Ta2Nb2MoP5 [P-6m2], P-6m2 order with 0% unlike pairs by MS1 (remark: doubtful: it includes the strain energy of another functional's geometry) -> energy relative to the P-6m2 order with 13% unlike pairs -2.485 meV/atom